- ordered Hg₀.₅Zn₀.₅C₂N₂Se₂ (space group P1), neutral nitrogen self-interstitial (Nᵢ), 28-atom cell, from the pure elements: r²SCAN (remark: doubtful: it relaxed to a cell whose proportions differ from the given one's by over 8%) defect formation energy 3.14 eV
- TaIrZn₂ intermetallic (space group I4̄m2), neutral tantalum antisite on the iridium site (Ta_{Ir}), 32-atom cell, from the pure elements: r2SCAN+rVV10 defect formation energy 3.29 eV
- potassium thorium gold telluride K₂ThAu₂Te₄ (space group C2/m), neutral gold antisite on the thorium site (Au_{Th}), 36-atom cell, from the pure elements: r²SCAN (remark: doubtful: it includes the strain energy of another functional's geometry) defect formation energy 6.06 eV
- SnGe₄O₉ (space group C2), neutral tin antisite on the germanium site (Sn_{Ge}) (site 1 of 3), 28-atom cell, from the pure elements: GGA-PBEsol defect formation energy 0.48 eV
- Cd4S3Se (space group P-4m2), neutral Cd vacancy (next to 2 S and 2 Se), 32-atom cell, from the pure elements: optB86b-vdW (remark: doubtful: it includes the strain energy of another functional's geometry) defect formation energy 3.57 eV
- Ge₂Si₅C₅ (space group P3m1), neutral germanium vacancy defect (Vac_{Ge}) (3-fold site), 48-atom cell, from the pure elements: r2SCAN+SOC (remark: doubtful: it includes the strain energy of another functional's geometry) defect formation energy 5.61 eV
- ordered In₀.₈₇₅Ga₀.₁₂₅P₀.₁₂₅As₀.₈₇₅ (space group P1), neutral gallium antisite on the arsenic site (Ga_{As}) (site 4 of 7), 32-atom cell, from the pure elements: r²SCAN (remark: doubtful) defect formation energy 1.96 eV
- In₇P₃As₄ (space group Imm2), neutral copper at an interstitial site (Cuᵢ), 28-atom cell, from the pure elements: r2SCAN+rVV10 (remark: doubtful) defect formation energy 1.75 eV
- BaMg₉Al₃ intermetallic (space group P1̄), neutral aluminum vacancy defect (Vac_{Al}) (next to 2 Al and 8 Mg), 26-atom cell, from the pure elements: GGA-PBEsol (remark: doubtful) defect formation energy 0.83 eV
- NbOBrI₂ (space group C2), neutral bromine vacancy defect (Vac_{Br}), 30-atom cell, from the pure elements: SevenNet-0+D3(BJ) (machine-learned potential) defect formation energy 1.78 eV
- palladium selenide Pd₃Se₈ (space group R3̄), neutral oxygen at an interstitial site (Oᵢ), 44-atom cell, from the pure elements: GGA-PBEsol defect formation energy 0.32 eV
- Rh5NiS8 (space group I-4m2), neutral Ni-on-S antisite (next to 1 Ni and 3 Rh), 28-atom cell, from the pure elements: HSE (remark: doubtful: it includes the strain energy of another functional's geometry) defect formation energy 2.78 eV